Simulation summary

Calculations on RbZn2BO3Br2 (space group R32) with AM05 yield a hole conductivity effective mass (directional harmonic mean) of 1.998 m_e.